Calculated properties

r2SCAN predicts that C on O's site with added H near the interface of amorphous SiO2 on amorphous InGaZnO4 (2.5 Å into the amorphous InGaZnO4 from interface 2) (remark: one site in one model; a metastable level in HSE06; the glass itself may hold the carrier; includes a wider rearrangement of the stack; an unsure charge correction; the same calculation in HSE06 missed its lab check) has a transition level above valence band of amorphous InGaZnO4 (+4/+3) of 0.96 eV. HISS gives Ga-site Al with added F close to the a-HfO2/a-InGaZnO4 interface (at a depth of 1.0 Å in amorphous InGaZnO4 from interface 1) (remark: one site in one model; a metastable level in HSE06; the passivant doesn't stay bonded at the defect; includes a wider rearrangement of the stack; the same calculation in HSE06 missed its lab check) a transition level above valence band of amorphous InGaZnO4 (0/-1) of 2.26 eV.